{"formula": "Pb4S2SeTe", "sg": "R-3m", "case": "(10-10) surface, 5.0 Å film", "xc": "HSE12", "remark": "doubtful: it includes the strain energy of another functional's geometry", "surface energy σ [J/m2]": 0.24}
{"formula": "trigonal Nb2Na2Se3S", "sg": "P3m1", "case": "(11-20) surface, d_slab = 5.2 Å", "xc": "DFT-HSE06", "remark": "doubtful: it includes the strain energy of another functional's geometry", "surface energy σ [J/m2]": 0.88}
{"formula": "tetragonal NiTa8", "sg": "I4/mmm", "case": "(1 1 0) surface, d_slab = 6.7 Å", "xc": "DFT-r2SCAN", "surface energy σ [J/m2]": 2.81}
{"formula": "Nb3B4", "sg": "Immm", "case": "(100) surface, 4.7 Å film", "xc": "r2SCAN+SOC", "remark": "doubtful: it includes the strain energy of another functional's geometry", "surface energy σ [J/m2]": 3.33}
{"formula": "SrMg2CrN4", "sg": "Pmn21", "case": "(110) surface, 8.8 Å film", "xc": "LDA+U", "remark": "doubtful: it includes the strain energy of another functional's geometry", "surface energy σ [J/m2]": 1.17}
{"formula": "cubic InCoRhSc", "sg": "F-43m", "case": "(1 1 0) surface, d_slab = 11.0 Å", "xc": "DFT-r2SCAN", "surface energy σ [J/m2]": 1.72}
{"formula": "orthorhombic MoTiGe4", "sg": "F222", "case": "(1 1 0) surface, d_slab = 8.5 Å", "xc": "DFT-r2SCAN", "surface energy σ [J/m2]": 1.57}
{"formula": "anatase (TiO2)", "case": "(1 0 1) surface, d_slab = 10.5 Å", "xc": "Buckingham (force field)", "surface energy σ [J/m2]": 1.40, "expt.": "TiO2 (anatase, I41/amd): mean surface energy 0.7 J/m²"}
{"formula": "Co5Pd", "sg": "P4/mmm", "case": "(110) surface, 3.6 Å film", "xc": "AM05", "remark": "doubtful: it includes the strain energy of another functional's geometry", "surface energy σ [J/m2]": 2.76}
{"formula": "Fe5WSi4", "sg": "P4/mmm", "case": "(110) surface, 3.8 Å film", "xc": "DFT-PBEsol", "surface energy σ [J/m2]": 2.50}
{"formula": "tetragonal Zn3La2Ba", "sg": "P4/mmm", "case": "(1 0 1) surface, d_slab = 14.3 Å", "xc": "PET-MAD-S 1.6 (machine-learned potential)", "surface energy σ [J/m2]": 0.84}
{"formula": "cubic CoFeMnV", "sg": "F-43m", "case": "(1 1 0) surface, d_slab = 4.0 Å", "xc": "DFT-PBEsol", "remark": "doubtful", "surface energy σ [J/m2]": 2.82}